According to rev-vdW-DF2, LiMgPdSn (space group P4222) (remark: doubtful: it includes the strain energy of another functional's geometry) has a ΔHf of -0.4 eV/atom.
At the GGA-PBEsol level, NbRh4Al5 (space group P4/mmm) shows a ΔHf of -0.9 eV/atom.
At the rMS-RPBEl level, Ti3MoAl8 (space group Cm) (remark: doubtful: it includes the strain energy of another functional's geometry) shows a ΔHf of -0.4 eV/atom.
According to WC, Sn2Hg2SSeTe2 (space group R3m) (remark: doubtful: it includes the strain energy of another functional's geometry) has a ΔHf of -0.3 eV/atom.